Simulation summary

Sr$_2$MnSnO$_6$ [Fm$\bar{3}$m] by r2SCAN+U => D$_{calc}$ 6.10 g/cm^3, energy relative to the most stable decomposition products 41 meV atom⁻¹
orthorhombic YCrO$_3$ by r2SCAN+U => D$_{calc}$ 5.73 g/cm^3, energy relative to the most stable decomposition products -59 meV atom⁻¹ [measured: density 5780 kg/m³]
PrPd2Si [Pnma] by DFT-r2SCAN => D$_{calc}$ 8.44 g/cm^3, energy relative to the most stable decomposition products 3 meV atom⁻¹, N(E$_F$) 0.41 per eV per atom
Fe6CoGe [R-3m] by DFT-r2SCAN => D$_{calc}$ 8.21 g/cm^3, energy relative to the most stable decomposition products 27 meV atom⁻¹, cohesive energy per atom 4.65 eV atom⁻¹, N(E$_F$) 0.46 per eV per atom
Mg$_2$Ni$_7$ [C2/m] by DFT-PBEsol => D$_{calc}$ 7.06 g/cm^3, energy relative to the most stable decomposition products 49 meV atom⁻¹, N(E$_F$) 1.23 per eV per atom
Sc$_4$Ni$_3$Si [Amm2] by DFT-r2SCAN => D$_{calc}$ 4.72 g/cm^3, cohesive energy per atom 4.88 eV atom⁻¹, N(E$_F$) 0.768 per eV per atom
antifluorite Mg$_2$Ge [Fm$\bar{3}$m] by DFT-r2SCAN => D$_{calc}$ 3.12 g/cm^3, energy relative to the most stable decomposition products -101 meV atom⁻¹, cohesive energy per atom 2.79 eV atom⁻¹ [measured: density 3.08 g/cm³ (antifluorite)]
pyrochlore Nd$_2$Sn$_2$O$_7$ by DFT-r2SCAN => D$_{calc}$ 7.08 g/cm^3, energy relative to the most stable decomposition products -123 meV atom⁻¹
SnAsSe [C2/m] by r2SCAN+rVV10 => D$_{calc}$ 5.38 g/cm^3, energy relative to the most stable decomposition products 109 meV atom⁻¹, cohesive energy per atom 3.29 eV atom⁻¹
Ba$_2$Te$_3$ [P$\bar{1}$] by r2SCAN+rVV10 => D$_{calc}$ 5.24 g/cm^3, energy relative to the most stable decomposition products 72 meV atom⁻¹, cohesive energy per atom 4.03 eV atom⁻¹
Ca2SnO4 [Pbam] by DFT-r2SCAN => D$_{calc}$ 4.79 g/cm^3, cohesive energy per atom 5.42 eV atom⁻¹
Ti$_6$Sn$_2$N [P$\bar{3}$m1] by DFT-r2SCAN => D$_{calc}$ 6.15 g/cm^3, energy relative to the most stable decomposition products -16 meV atom⁻¹, cohesive energy per atom 5.15 eV atom⁻¹, N(E$_F$) 0.66 per eV per atom
NpNbO$_4$ [C2/c] by DFT-r2SCAN => D$_{calc}$ 8.19 g/cm^3, energy relative to the most stable decomposition products -34 meV atom⁻¹, cohesive energy per atom 6.97 eV atom⁻¹
TiWP$_2$ [P$\bar{3}$m1] by DFT-r2SCAN => D$_{calc}$ 8.28 g/cm^3, energy relative to the most stable decomposition products 69 meV atom⁻¹, cohesive energy per atom 5.67 eV atom⁻¹, N(E$_F$) 0.41 per eV per atom
Ti$_4$C$_3$Sb [R$\bar{3}$m] by DFT-r2SCAN => D$_{calc}$ 5.75 g/cm^3, cohesive energy per atom 6.38 eV atom⁻¹, N(E$_F$) 0.612 per eV per atom
Lu$_2$Ru [I4/mcm] by DFT-r2SCAN => D$_{calc}$ 11.16 g/cm^3, energy relative to the most stable decomposition products 26 meV atom⁻¹, cohesive energy per atom 5.40 eV atom⁻¹, N(E$_F$) 0.49 per eV per atom